Relaxed structures from a DFT study of these cases:
- an O vacancy with added NH near the interface of amorphous SiO2 on amorphous InGaZnO4
- an O vacancy near the interface of amorphous SiO2 on amorphous InGaZnO4

They can include metastable forms and reference structures, such as a clean host or a free molecule. Learned potentials proposed many of the starting structures, and made any amorphous part.

A periodic cell (Ga20HIn20NO149Si35Zn20, charge +6), relaxed in r2SCAN:
246
Lattice="11 0 0 0 11 0 0 0 26.3236" pbc="T T T"
Si 9.357 10.07 0.088
Zn 0.543 5.582 0.3
O 7.697 10 0.293
O 6.644 1.803 0.371
O 9.838 0.568 0.545
Zn 8.649 2.169 0.533
O 1.71 7.24 0.523
O 4.562 10.217 0.494
O 1.966 2.413 0.589
O 4.595 3.679 0.578
Ga 6.227 0.073 0.741
O 9.654 5.915 0.78
O 1.8 10.257 0.841
In 5.489 5.732 0.868
O 6.751 7.418 1.097
O 10.146 9.056 1.113
In 0.73 0.955 1.388
In 8.784 7.458 1.714
Ga 0.995 8.515 1.7
Zn 2.935 3.693 1.82
O 1.099 4.634 2.029
O 9.065 3.152 2.123
O 4.359 5.565 2.61
O 6.149 10.974 2.615
Zn 4.595 9.526 2.675
Ga 10.683 3.63 2.793
O 10.931 7.415 2.911
O 2.522 8.594 2.884
O 6.083 3.04 3.06
O 0.406 1.935 3.151
O 3.535 10.985 3.341
O 8.287 8.729 3.358
Zn 7.904 2.654 3.524
Zn 0.916 5.891 3.547
Zn 3.63 7.093 3.536
Zn 7.802 10.537 3.487
In 4.848 1.519 3.575
O 3.275 2.94 3.586
Ga 5.578 4.688 3.72
O 7.128 5.725 3.743
O 0.286 10.013 4.042
O 5.098 8.289 4.242
Ga 2.192 10.051 4.162
O 10.405 4.725 4.322
Zn 6.903 7.593 4.347
O 8.647 0.935 4.425
In 10.021 8.338 4.566
O 2.372 6.217 4.829
In 10.844 0.859 4.909
Ga 2.774 2.387 5.252
O 1.955 0.75 5.408
O 7.387 3.34 5.41
O 4.924 4.807 5.44
In 8.404 5.239 5.388
O 8.446 7.339 5.641
O 2.639 9.105 5.714
O 4.557 2.009 5.885
O 6.748 10.13 5.875
O 10.302 2.416 6.13
Zn 0.134 4.148 6.112
Ga 1.891 7.509 6.137
Zn 4.775 8.833 6.141
O 0.099 7.629 6.227
O 2.054 3.747 6.322
Ga 3.321 5.171 6.289
In 8.289 1.764 6.415
Ga 5.739 3.502 6.591
N 7.458 9.876 6.847
O 9.674 5.067 7.101
O 8.367 10.676 7.168
O 0.057 0.14 7.296
In 2.137 10.597 7.295
O 2.933 6.65 7.363
O 4.294 10.229 7.393
O 5.877 7.537 7.455
O 6.396 1.744 7.605
O 6.878 4.716 7.571
Ga 10.14 6.792 7.604
Ga 4.686 0.969 7.697
O 4.196 4.247 7.856
Zn 10.768 1.913 8.073
Ga 7.345 8.312 8.209
O 2.918 1.458 8.252
O 8.828 2.276 8.416
O 9.171 8.151 8.368
Zn 10.391 9.704 8.393
Ga 2.683 3.288 8.534
Zn 5.507 5.836 8.465
H 4.662 7.978 8.526
O 1.385 9.096 8.592
Ga 8.113 3.977 8.719
O 0.445 6.292 8.826
O 0.813 3.39 8.858
Ga 6.965 1.408 9.449
In 2.226 7.264 9.415
O 4.226 8.044 9.406
O 5.163 0.731 9.67
Ga 10.869 4.778 9.712
O 9.01 5.122 9.849
O 7.007 9.194 9.785
O 6.929 3.198 9.987
O 3.436 3.256 10.328
In 5.026 9.715 10.299
O 10.414 10.553 10.255
O 6.088 5.847 10.498
Zn 1.219 9.837 10.457
Zn 5.276 3.834 10.739
O 3.284 5.931 10.659
O 7.837 0.66 10.87
In 3.205 1.293 10.953
O 3.072 10.247 11.048
O 9.793 2.71 11.318
Ga 7.907 5.854 11.257
O 1.478 8.146 11.334
In 8.53 9.668 11.269
O 0.564 5.062 11.378
Ga 10.579 1.055 11.477
Zn 2.419 4.425 11.545
Ga 4.717 6.632 11.555
O 8.752 7.416 11.706
O 1.286 1.656 11.764
In 7.842 2.527 11.992
O 4.889 8.423 12.111
O 5.701 2.472 12.182
In 0.371 6.883 12.55
O 7.572 4.596 12.572
Zn 10.644 3.886 12.657
O 9.926 10.891 12.797
O 3.568 1.305 13.035
In 2.76 8.995 12.967
O 4.585 5.534 13.116
O 7.649 9.508 13.208
O 5.816 0.116 13.51
Si 5.104 1.578 13.461
O 2.353 4.177 13.47
O 2.313 6.873 13.53
O 10.189 5.562 13.638
O 10.487 8.439 13.627
Zn 8.571 7.814 13.687
Ga 5.816 9.109 13.682
O 1.355 10.381 13.719
Si 10.791 10.008 13.899
In 1.806 1.891 13.978
Si 3.128 5.529 13.996
O 8.252 1.962 14.059
O 10.813 2.599 14.083
In 6.12 4.292 14.128
Zn 7.659 0.146 14.296
O 6.581 7.548 14.408
O 4.121 9.163 14.591
O 5.337 2.519 14.718
Si 9.468 2.559 15.002
Si 9.778 5.482 15.216
O 9.041 4.06 15.415
O 10.165 10.305 15.363
O 3.539 5.565 15.533
O 8.702 6.707 15.47
O 6.493 5.258 15.804
Si 7.039 6.736 15.756
O 2.205 2.026 15.916
O 0.095 5.622 16.099
Si 4.065 9.67 16.178
O 9.703 1.671 16.313
O 5.429 10.544 16.269
O 7.877 10.835 16.413
O 2.745 10.517 16.48
Si 9.501 0.095 16.607
Si 2.494 1.017 17.119
O 4.435 3.681 17.079
Si 3.639 5.063 17.086
O 6.659 7.519 17.096
O 4.208 8.457 17.205
Si 6.498 0.155 17.315
O 6.329 1.747 17.441
O 2.123 4.924 17.637
Si 0.599 5.461 17.635
O 3.814 1.363 18.008
Si 4.979 2.486 17.993
O 4.517 6.07 18
Si 5.269 7.486 17.96
O 1.254 0.992 18.139
O 10.008 10.684 18.054
O 0.539 6.945 18.275
O 10.591 4.456 18.405
O 6.481 10.453 18.762
Si 10.938 0.674 18.987
O 10.024 1.985 19.234
O 5.745 8.015 19.415
O 5.364 3.051 19.458
O 2.569 8.012 19.641
Si 10.322 3.499 19.686
Si 1.095 7.333 19.735
Si 5.84 9.553 19.959
O 3.112 4.085 20.328
O 4.3 9.91 20.319
O 0.327 10.99 20.376
O 0.117 8.374 20.493
O 0.644 3.433 20.608
O 9.079 4.062 20.596
O 1.212 5.977 20.598
Si 4.67 3.859 20.652
O 5.307 5.339 20.877
Si 3.297 8.769 20.881
Si 1.735 4.523 21.025
Si 0.596 9.704 21.295
O 6.653 9.701 21.343
O 2.148 9.523 21.733
O 4.043 7.629 21.791
O 4.817 3.013 22.028
Si 5.021 6.378 22.075
Si 8.767 3.9 22.162
O 7.42 3.079 22.473
O 6.467 6.964 22.498
O 1.929 4.581 22.632
O 10.779 9.889 22.665
O 5.995 0.836 22.808
O 8.901 8.049 22.849
Si 6.681 10.382 22.821
Si 6.009 2.43 22.933
O 10.065 3.241 22.877
O 8.593 5.359 22.96
O 8.26 10.614 23.141
Si 7.907 6.833 23.162
O 4.388 5.494 23.323
Si 9.408 9.513 23.358
Si 2.944 4.924 23.811
O 5.999 9.523 24.023
Si 10.546 3.223 24.41
O 5.699 2.827 24.49
O 0.717 2.118 24.658
O 2.973 3.542 24.711
O 2.374 6.178 24.713
O 7.676 6.835 24.797
O 10.923 4.703 25.001
O 9.706 9.508 24.965
O 2.958 0.751 25.232
O 9.133 2.979 25.233
O 2.853 8.972 25.187
Si 2.215 2.236 25.292
In 8.728 5.1 25.46
In 6.301 8.286 25.547
Si 2.856 7.401 25.652
Si 5.875 3.138 26.044
Si 3.06 10.339 26.042
O 4.428 7.156 26.067
O 6.889 4.421 26.281

A periodic cell (Ga20HIn20NO149Si35Zn20, charge +6), relaxed in r2SCAN:
246
Lattice="11 0 0 0 11 0 0 0 26.3236" pbc="T T T"
Si 9.382 10.06 0.133
O 7.718 9.986 0.326
O 6.684 1.799 0.36
Zn 0.555 5.626 0.359
O 4.622 10.178 0.408
Zn 8.729 2.104 0.519
O 1.938 2.333 0.647
O 4.6 3.642 0.603
O 1.653 7.312 0.553
Ga 6.252 0.078 0.729
O 9.896 0.521 0.656
O 1.882 10.22 0.769
In 5.457 5.713 0.882
O 9.652 5.84 0.873
O 10.124 8.975 1.107
O 6.697 7.427 1.185
In 0.823 0.802 1.599
In 8.779 7.439 1.673
Zn 2.901 3.635 1.843
Ga 0.998 8.606 1.821
O 9.073 3.13 2.105
O 1.098 4.654 2.098
Zn 4.561 9.462 2.537
O 4.351 5.504 2.633
O 6.152 10.897 2.593
Ga 10.685 3.613 2.773
O 2.704 8.519 2.804
O 6.082 2.942 3.03
O 10.989 7.434 3.056
O 0.616 10.204 3.201
O 0.422 1.986 3.261
O 3.578 10.961 3.299
Zn 7.895 2.533 3.444
O 8.294 8.578 3.4
Zn 7.776 10.377 3.448
In 4.87 1.45 3.613
O 3.27 2.881 3.61
Zn 3.613 7.012 3.594
Ga 5.535 4.56 3.697
O 7.128 5.546 3.668
Zn 0.896 5.856 3.697
Zn 6.801 7.405 4.043
Ga 2.271 9.974 4.062
O 5.12 8.259 4.237
O 8.567 0.848 4.342
O 10.381 4.558 4.412
In 10.757 0.597 4.707
In 9.975 8.236 4.691
O 2.411 6.154 4.907
Ga 2.694 2.236 5.218
In 8.424 5.024 5.29
O 1.847 0.594 5.422
O 7.407 3.192 5.404
O 4.932 4.685 5.435
O 8.251 7.093 5.616
O 2.575 8.99 5.613
O 4.497 1.87 5.831
O 10.275 9.885 5.868
O 0.065 7.001 6.079
Zn 4.687 8.711 6.081
Zn 0.052 3.781 6.151
Ga 3.294 5.06 6.237
O 7.389 9.59 6.247
O 10.404 1.946 6.323
Ga 1.835 7.463 6.349
In 8.32 1.613 6.382
O 2.027 3.593 6.375
Ga 5.745 3.416 6.599
N 7.65 10.522 7.043
O 9.566 4.742 7.165
Ga 7.565 7.777 7.181
O 4.321 10.155 7.302
In 2.196 10.507 7.25
O 3.045 6.5 7.404
O 5.808 7.482 7.412
O 6.36 1.797 7.54
Ga 4.713 0.912 7.629
O 6.862 4.696 7.558
Ga 10.213 6.439 7.638
Zn 10.514 9.356 7.727
O 4.201 4.113 7.847
O 1.409 8.575 8.001
O 9.149 7.91 8.121
O 2.986 1.375 8.25
O 7.562 10.283 8.251
Zn 10.719 1.664 8.358
Zn 5.403 5.762 8.375
O 0.496 10.92 8.449
O 8.761 2.095 8.461
Ga 2.632 3.184 8.456
Ga 8.132 3.914 8.646
H 4.83 7.989 8.592
O 0.485 6.049 8.875
O 0.779 3.23 8.968
Ga 7.105 1.291 9.376
In 2.238 7.162 9.378
O 4.321 8.057 9.446
O 5.304 0.603 9.541
Ga 10.843 4.602 9.833
O 8.987 5.062 9.849
O 6.934 3.106 9.95
Zn 0.99 9.896 10.186
O 3.35 3.263 10.314
In 4.814 9.821 10.318
O 6.007 5.796 10.444
Zn 5.232 3.759 10.571
O 3.245 5.961 10.724
O 10.384 10.685 10.808
O 7.67 0.498 10.965
O 2.874 10.354 10.953
In 2.979 1.386 11.06
O 1.388 8.213 11.131
Ga 7.812 5.847 11.164
O 9.684 2.733 11.398
O 0.48 5.092 11.485
Ga 4.721 6.691 11.517
Zn 2.349 4.448 11.563
O 8.424 7.513 11.645
In 8.728 9.772 11.646
Ga 10.592 1.196 11.888
O 1.233 1.986 11.991
In 7.707 2.478 11.965
O 5.575 2.499 12.143
O 4.873 8.546 12.07
O 7.582 4.611 12.539
In 0.371 6.991 12.518
Zn 10.302 4.08 12.705
In 2.705 9.121 12.909
O 3.463 1.29 13.119
O 4.607 5.712 13.147
O 9.82 0.202 13.3
O 10.281 8.609 13.369
O 7.628 9.572 13.41
O 5.796 0.216 13.539
Si 5.012 1.637 13.459
O 2.402 4.346 13.508
O 2.292 7.025 13.485
O 10.076 5.784 13.694
Zn 8.436 7.734 13.669
Ga 5.782 9.199 13.722
O 1.274 10.323 13.741
Si 3.161 5.716 14.005
O 8.114 2.172 14.123
In 1.835 2.311 14.096
O 10.739 2.81 14.097
In 6.129 4.348 14.099
Si 10.728 10.044 14.06
Zn 7.616 0.297 14.392
O 6.474 7.559 14.393
O 4.076 9.261 14.574
O 5.188 2.646 14.674
Si 9.414 2.657 15.034
Si 9.719 5.608 15.295
O 9.045 4.158 15.532
O 8.611 6.806 15.539
O 3.493 5.746 15.558
O 10.228 10.077 15.603
O 6.448 5.296 15.802
Si 6.937 6.796 15.771
O 2.092 2.219 16.04
O 0.055 5.788 16.138
O 9.738 1.614 16.207
Si 4.02 9.782 16.165
O 5.42 10.599 16.283
O 2.735 10.693 16.423
O 7.863 10.9 16.453
Si 9.503 0.072 16.665
O 4.408 3.792 17.064
Si 3.593 5.165 17.093
O 6.531 7.61 17.076
Si 2.448 1.137 17.164
O 4.1 8.574 17.211
Si 6.471 0.233 17.342
O 6.283 1.829 17.423
O 2.078 4.976 17.624
Si 0.577 5.57 17.668
O 3.776 1.487 18.035
Si 4.952 2.602 17.993
O 4.432 6.177 18.032
Si 5.162 7.604 17.973
O 1.224 1.004 18.187
O 9.931 10.782 18.163
O 0.586 7.042 18.324
O 10.55 4.584 18.435
O 6.446 10.559 18.799
Si 10.901 0.766 19.055
O 10.014 2.105 19.243
O 5.358 3.185 19.442
O 5.686 8.121 19.41
Si 10.307 3.615 19.717
O 2.607 8.084 19.714
Si 1.127 7.42 19.793
Si 5.826 9.638 19.998
O 3.116 4.178 20.371
O 4.303 10.006 20.407
O 0.295 0.108 20.456
O 0.139 8.48 20.504
O 0.647 3.531 20.606
O 9.078 4.165 20.648
Si 4.677 3.948 20.679
O 1.222 6.069 20.668
O 5.306 5.427 20.94
Si 3.311 8.852 20.965
Si 1.736 4.601 21.074
Si 0.596 9.798 21.337
O 6.672 9.728 21.364
O 2.146 9.617 21.781
O 4.054 7.71 21.877
O 4.844 3.056 22.021
Si 8.771 3.955 22.215
Si 5.002 6.432 22.166
O 7.435 3.106 22.494
O 6.444 6.991 22.64
O 1.907 4.602 22.683
O 10.775 9.928 22.703
O 5.997 0.864 22.806
Si 6.691 10.412 22.849
Si 6.018 2.457 22.943
O 10.085 3.299 22.898
O 8.889 8.083 22.909
O 8.574 5.391 23.054
O 8.267 10.658 23.162
Si 7.902 6.875 23.271
O 4.344 5.519 23.377
Si 9.407 9.553 23.398
Si 2.912 4.923 23.88
O 6.025 9.552 24.055
Si 10.555 3.229 24.438
O 5.696 2.843 24.498
O 0.716 2.118 24.667
O 2.941 3.541 24.776
O 2.339 6.161 24.798
O 7.707 6.887 24.912
O 9.73 9.565 24.989
O 10.915 4.697 25.073
O 2.893 8.948 25.119
O 2.991 0.759 25.203
O 9.125 2.959 25.225
Si 2.196 2.21 25.343
In 8.734 5.079 25.514
In 6.243 8.313 25.606
Si 2.816 7.418 25.699
Si 3.091 10.323 25.971
Si 5.885 3.128 26.058
O 4.394 7.158 26.123
O 6.874 4.434 26.289

A periodic cell (Ga20HIn20NO149Si35Zn20, charge +5, net moment 1 μB), relaxed in r2SCAN:
246
Lattice="11 0 0 0 11 0 0 0 26.3236" pbc="T T T"
Si 9.385 10.071 0.133
O 7.718 10.002 0.312
O 6.689 1.808 0.383
Zn 0.55 5.646 0.388
O 4.647 10.191 0.39
Zn 8.736 2.115 0.544
O 9.908 0.533 0.642
O 4.602 3.655 0.612
O 1.656 7.333 0.558
O 1.953 2.35 0.653
Ga 6.264 0.087 0.769
O 1.902 10.237 0.765
In 5.461 5.727 0.895
O 9.645 5.858 0.879
O 10.121 8.986 1.108
O 6.711 7.432 1.176
In 0.835 0.813 1.601
In 8.784 7.453 1.705
Ga 1.007 8.626 1.847
Zn 2.891 3.653 1.865
O 9.058 3.142 2.127
O 1.088 4.669 2.116
O 4.36 5.525 2.647
Zn 4.58 9.463 2.6
O 6.153 10.881 2.624
Ga 10.668 3.632 2.799
O 2.717 8.529 2.828
O 6.082 2.941 3.037
O 10.983 7.446 3.06
O 0.64 10.22 3.175
O 0.418 2.001 3.255
O 3.572 10.978 3.289
O 8.278 8.559 3.43
Zn 7.896 2.532 3.482
In 4.867 1.457 3.637
O 3.27 2.894 3.619
Zn 3.637 7.034 3.638
Zn 7.737 10.345 3.561
Ga 5.532 4.558 3.707
O 7.121 5.542 3.721
Zn 0.885 5.871 3.732
Zn 6.801 7.394 4.138
Ga 2.275 9.996 4.084
O 8.571 0.837 4.344
O 5.132 8.285 4.299
O 10.358 4.58 4.424
In 10.748 0.611 4.7
In 9.956 8.21 4.718
O 2.414 6.183 4.915
Ga 2.683 2.252 5.227
O 1.843 0.605 5.412
O 7.4 3.141 5.428
O 4.918 4.665 5.441
In 8.381 5.005 5.375
O 2.614 9.028 5.645
O 8.254 7.088 5.663
O 4.475 1.841 5.834
O 10.385 9.866 5.826
O 0.077 7.001 6.088
Zn 0.035 3.797 6.162
Ga 3.285 5.08 6.245
Zn 4.757 8.78 6.175
O 10.383 1.962 6.306
O 7.295 9.62 6.336
In 8.298 1.536 6.418
O 2.017 3.616 6.364
Ga 1.832 7.508 6.371
Ga 5.733 3.395 6.606
O 9.578 4.764 7.185
Ga 7.557 7.915 7.177
N 7.762 10.565 7.177
In 2.146 10.527 7.257
O 3.004 6.505 7.416
O 5.816 7.458 7.426
O 6.878 4.668 7.538
O 4.278 10.144 7.501
O 6.294 1.819 7.588
Ga 10.189 6.481 7.644
Ga 4.671 0.938 7.681
Zn 10.415 9.441 7.728
O 4.191 4.132 7.845
O 1.39 8.607 8.037
O 9.145 7.96 8.134
O 2.929 1.409 8.22
Zn 10.7 1.707 8.345
Zn 5.448 5.733 8.376
O 7.363 10.408 8.429
O 0.447 10.956 8.431
O 8.755 2.104 8.467
Ga 2.618 3.219 8.462
H 4.879 7.868 8.594
Ga 8.112 3.879 8.667
O 0.77 3.268 8.95
O 0.445 6.086 8.897
Ga 7.071 1.211 9.37
In 2.217 7.148 9.381
O 4.357 7.946 9.452
O 5.15 0.732 9.694
Ga 10.822 4.618 9.826
O 8.967 5.049 9.85
O 6.921 3.068 9.957
In 4.746 9.803 10.111
Zn 0.97 9.864 10.141
O 3.354 3.266 10.306
O 6.007 5.769 10.444
Zn 5.233 3.743 10.576
O 3.219 5.952 10.734
O 10.369 10.644 10.791
O 2.837 10.316 10.87
O 7.646 0.513 11.005
In 3.054 1.347 10.995
O 1.377 8.194 11.134
Ga 7.808 5.842 11.16
O 9.714 2.711 11.376
O 0.474 5.077 11.481
Ga 4.711 6.705 11.479
Zn 2.339 4.42 11.552
O 8.415 7.513 11.622
In 8.685 9.753 11.572
Ga 10.614 1.162 11.855
O 1.271 1.925 11.943
In 7.732 2.477 11.939
O 4.855 8.568 12.013
O 5.611 2.593 12.23
O 7.633 4.61 12.54
In 0.385 6.972 12.524
Zn 10.289 4.066 12.691
In 2.718 9.112 12.841
O 3.499 1.265 13.068
O 4.614 5.71 13.122
O 9.839 0.193 13.288
O 10.292 8.582 13.379
O 7.635 9.564 13.364
O 5.827 0.227 13.542
Si 5.026 1.634 13.479
O 2.418 4.325 13.495
O 2.303 7.014 13.481
Zn 8.442 7.74 13.647
O 10.091 5.766 13.69
Ga 5.779 9.207 13.652
O 1.288 10.3 13.716
In 1.853 2.271 14.04
In 6.11 4.297 14.043
Si 3.172 5.703 13.981
Si 10.741 10.026 14.036
O 8.132 2.173 14.11
O 10.76 2.804 14.081
Zn 7.665 0.286 14.332
O 6.47 7.573 14.359
O 4.082 9.271 14.531
O 5.152 2.62 14.72
Si 9.434 2.649 15.017
Si 9.716 5.599 15.283
O 9.064 4.143 15.535
O 3.493 5.727 15.542
O 8.598 6.79 15.51
O 10.245 10.07 15.586
O 6.435 5.278 15.734
Si 6.921 6.778 15.718
O 2.094 2.192 15.994
O 0.039 5.795 16.144
Si 4.027 9.773 16.122
O 9.754 1.607 16.195
O 5.419 10.597 16.268
O 2.737 10.673 16.402
O 7.873 10.895 16.428
Si 9.512 0.064 16.64
O 6.528 7.57 17.044
Si 2.451 1.122 17.127
O 4.408 3.791 17.076
Si 3.588 5.158 17.076
O 4.105 8.56 17.165
Si 6.48 0.228 17.31
O 6.289 1.823 17.414
O 2.072 4.967 17.612
Si 0.573 5.563 17.663
Si 5.162 7.593 17.937
O 3.776 1.473 18.007
Si 4.953 2.586 17.98
O 4.416 6.176 18.02
O 9.935 10.776 18.144
O 1.231 0.998 18.162
O 0.586 7.034 18.325
O 10.553 4.579 18.447
O 6.459 10.555 18.771
Si 10.911 0.754 19.032
O 10.03 2.095 19.241
O 5.354 3.148 19.443
O 5.686 8.121 19.373
Si 10.31 3.604 19.722
O 2.611 8.091 19.695
Si 1.138 7.412 19.786
Si 5.835 9.636 19.965
O 0.305 0.088 20.432
O 3.113 4.134 20.379
O 4.313 10.006 20.384
O 0.148 8.461 20.511
O 0.642 3.529 20.624
Si 4.679 3.921 20.677
O 9.077 4.143 20.657
O 1.254 6.062 20.659
O 5.293 5.408 20.921
Si 3.323 8.852 20.944
Si 1.744 4.591 21.079
O 6.681 9.732 21.333
Si 0.606 9.789 21.329
O 4.067 7.706 21.849
O 2.159 9.615 21.767
O 4.86 3.047 22.03
Si 5.011 6.425 22.143
Si 8.778 3.95 22.228
O 7.447 3.096 22.515
O 6.464 6.976 22.586
O 1.916 4.613 22.687
O 10.788 9.923 22.696
O 6.006 0.852 22.814
Si 6.702 10.399 22.826
O 10.094 3.304 22.917
O 8.901 8.078 22.908
Si 6.028 2.446 22.959
O 8.582 5.392 23.052
O 8.279 10.652 23.134
Si 7.902 6.874 23.262
O 4.354 5.528 23.366
Si 9.416 9.551 23.393
Si 2.922 4.942 23.883
O 6.046 9.507 24.011
O 5.702 2.832 24.513
Si 10.564 3.248 24.459
O 0.729 2.14 24.678
O 2.954 3.561 24.779
O 2.352 6.185 24.793
O 7.686 6.886 24.896
O 9.729 9.575 24.985
O 10.922 4.719 25.086
O 2.908 8.964 25.119
O 3.006 0.779 25.203
O 9.136 2.976 25.248
Si 2.211 2.228 25.353
In 8.731 5.097 25.525
In 6.247 8.337 25.619
Si 2.822 7.436 25.707
Si 3.111 10.34 25.974
Si 5.888 3.133 26.074
O 4.397 7.17 26.132
O 6.873 4.443 26.292

A periodic cell (Ga20HIn20NO149Si35Zn20, charge +4), relaxed in r2SCAN:
246
Lattice="11 0 0 0 11 0 0 0 26.3236" pbc="T T T"
Si 9.384 10.055 0.123
O 7.713 9.989 0.275
O 6.671 1.801 0.374
Zn 0.542 5.635 0.419
O 4.645 10.182 0.386
Zn 8.715 2.104 0.593
O 4.592 3.651 0.63
O 1.644 7.325 0.592
O 9.891 0.515 0.66
O 1.953 2.323 0.666
Ga 6.259 0.074 0.753
O 1.909 10.225 0.775
In 5.457 5.725 0.932
O 9.636 5.84 0.918
O 10.106 8.964 1.103
O 6.71 7.431 1.196
In 0.826 0.793 1.608
In 8.783 7.439 1.748
Zn 2.889 3.623 1.882
Ga 1.013 8.621 1.891
O 1.087 4.644 2.129
O 9.045 3.115 2.178
O 6.182 10.857 2.605
O 4.371 5.515 2.684
Zn 4.618 9.421 2.658
Ga 10.659 3.62 2.833
O 2.727 8.508 2.862
O 6.115 2.929 3.059
O 10.982 7.433 3.095
O 0.678 10.215 3.16
O 0.411 1.984 3.26
O 3.632 10.925 3.365
O 8.29 8.526 3.478
Zn 7.773 10.318 3.524
In 4.904 1.436 3.646
Zn 7.923 2.511 3.577
O 3.283 2.841 3.615
Ga 5.555 4.543 3.729
Zn 0.899 5.85 3.74
Zn 3.632 7.013 3.694
O 7.139 5.535 3.766
Ga 2.288 9.975 4.128
Zn 6.811 7.38 4.23
O 5.14 8.264 4.333
O 8.565 0.774 4.393
O 10.365 4.588 4.445
In 10.763 0.593 4.709
In 9.957 8.12 4.798
O 2.391 6.164 4.946
Ga 2.721 2.221 5.241
O 1.87 0.581 5.422
O 4.915 4.632 5.447
In 8.374 4.998 5.439
O 7.45 3.096 5.481
O 8.24 7.093 5.727
O 2.623 8.982 5.691
O 4.525 1.826 5.838
O 10.538 9.802 5.768
Zn 0.041 3.797 6.181
O 0.036 6.955 6.244
Zn 4.735 8.708 6.232
O 10.362 1.963 6.272
Ga 3.299 5.066 6.27
O 2.038 3.582 6.367
In 8.278 1.401 6.494
Ga 1.784 7.497 6.452
Ga 5.767 3.392 6.63
O 7.447 9.692 6.725
O 9.576 4.747 7.215
Ga 7.551 7.902 7.267
In 2.184 10.49 7.28
O 2.992 6.475 7.431
O 5.791 7.441 7.416
O 6.874 4.715 7.511
O 4.33 10.146 7.513
O 6.379 1.787 7.597
N 8.298 10.445 7.569
Ga 4.768 0.914 7.654
Zn 10.183 9.642 7.681
O 4.226 4.089 7.866
Ga 10.208 6.425 7.871
O 1.404 8.591 8.134
O 3.033 1.365 8.234
Zn 10.745 1.734 8.268
O 9.093 7.873 8.334
Ga 2.637 3.174 8.427
O 0.477 10.988 8.359
O 8.816 2.175 8.489
Zn 5.476 5.744 8.511
Ga 8.19 3.964 8.574
H 4.803 7.936 8.602
O 7.667 10.465 8.903
O 0.837 3.187 8.954
O 0.474 5.91 9.046
In 2.22 7.052 9.409
O 4.252 8.091 9.416
Ga 7.309 1.304 9.489
O 5.371 0.805 9.781
O 9.004 5.091 9.814
O 6.953 3.202 9.913
Zn 0.969 9.732 9.971
Ga 10.815 4.346 10.081
In 4.715 9.906 10.135
O 3.275 3.144 10.313
O 6.268 6.41 10.309
Zn 5.157 2.937 10.414
O 3.524 5.866 10.506
In 8.58 9.415 10.675
O 10.332 10.44 10.654
O 2.764 10.31 10.793
In 2.674 1.313 10.988
Ga 7.915 6.006 11.045
O 9.937 2.928 11.127
O 1.385 8.149 11.122
O 8.137 0.964 11.185
Ga 4.819 6.788 11.421
Zn 2.622 4.547 11.536
O 0.701 5.071 11.52
O 9.005 7.428 11.494
Ga 10.231 1.084 11.573
In 7.969 3.059 11.868
O 0.984 1.58 12.04
O 4.682 8.624 12.004
O 5.738 2.621 12.237
In 0.133 6.998 12.34
O 7.364 9.471 12.364
O 7.46 4.972 12.507
In 2.608 9.034 12.818
O 3.525 1.28 12.953
Zn 7.794 0.369 13.136
O 4.543 5.865 13.097
O 9.779 0.165 13.221
Zn 0.373 4.131 13.213
Si 5.049 1.672 13.424
Zn 8.412 8.072 13.419
O 5.871 0.244 13.493
O 2.401 4.396 13.462
O 2.15 7.055 13.471
O 10.291 8.551 13.536
Ga 5.685 9.35 13.514
O 10.223 5.672 13.692
O 1.225 10.328 13.809
O 8.167 2.275 13.855
In 5.984 4.374 13.984
Si 3.087 5.806 13.96
In 1.645 1.474 14.077
Si 10.629 10.04 14.055
O 10.812 2.671 14.233
O 6.706 8.058 14.415
O 4.005 9.363 14.492
O 5.153 2.645 14.676
Si 9.34 2.654 14.946
Si 9.689 5.6 15.228
O 8.97 4.162 15.437
O 8.633 6.831 15.438
O 6.299 5.586 15.508
O 3.423 5.797 15.521
O 10.148 10.166 15.584
Si 6.998 6.988 15.658
O 2.224 2.11 15.855
Si 3.981 9.793 16.109
O 9.445 1.635 16.182
O 10.982 5.705 16.167
O 5.307 10.688 16.282
O 2.663 10.632 16.496
Si 9.35 0.087 16.662
O 7.783 10.727 16.677
O 4.428 3.837 17.009
Si 3.581 5.194 17.034
Si 2.456 1.149 17.119
O 6.581 7.627 17.065
O 4.113 8.532 17.088
Si 6.399 0.243 17.341
O 6.274 1.857 17.409
O 2.078 4.963 17.606
Si 0.554 5.505 17.662
Si 4.947 2.635 17.942
Si 5.178 7.611 17.901
O 3.753 1.54 18.009
O 4.433 6.19 17.987
O 1.193 1.202 18.106
O 9.989 10.81 18.103
O 0.535 6.975 18.335
O 10.579 4.505 18.483
O 6.223 10.656 18.843
Si 10.933 0.776 18.998
O 9.999 2.054 19.345
O 5.314 3.215 19.412
O 5.614 8.156 19.364
O 2.537 8.03 19.738
Si 10.312 3.568 19.774
Si 1.052 7.373 19.8
Si 5.707 9.659 19.998
O 0.45 0.046 20.33
O 3.097 4.216 20.413
O 0.054 8.441 20.489
O 4.189 9.963 20.481
O 0.644 3.491 20.683
Si 4.661 3.948 20.673
O 9.081 4.145 20.693
O 1.137 6.044 20.713
O 5.32 5.407 20.961
Si 3.233 8.775 21.006
Si 1.709 4.598 21.12
Si 0.548 9.766 21.291
O 6.581 9.736 21.36
O 4.011 7.644 21.895
O 2.049 9.483 21.851
O 4.839 3.041 22.01
Si 4.999 6.402 22.188
Si 8.755 3.938 22.255
O 7.423 3.078 22.526
O 6.436 6.984 22.647
O 10.646 10.022 22.587
O 1.896 4.619 22.727
O 5.935 0.853 22.853
O 8.883 8.074 22.927
Si 6.6 10.383 22.858
Si 5.991 2.448 22.963
O 10.062 3.291 22.957
O 8.551 5.38 23.081
O 8.169 10.622 23.209
Si 7.888 6.87 23.293
O 4.354 5.491 23.407
Si 9.361 9.568 23.389
Si 2.913 4.923 23.918
O 5.931 9.492 24.036
O 5.677 2.857 24.517
Si 10.544 3.238 24.495
O 0.71 2.127 24.703
O 2.941 3.533 24.796
O 2.349 6.159 24.839
O 7.692 6.893 24.929
O 9.768 9.603 24.965
O 10.908 4.712 25.112
O 2.897 8.939 25.135
O 2.991 0.756 25.199
O 9.126 2.969 25.297
Si 2.198 2.203 25.366
In 8.721 5.093 25.559
In 6.227 8.33 25.639
Si 2.812 7.421 25.742
Si 3.11 10.322 25.98
Si 5.872 3.135 26.081
O 4.387 7.159 26.168
O 6.859 4.442 26.309
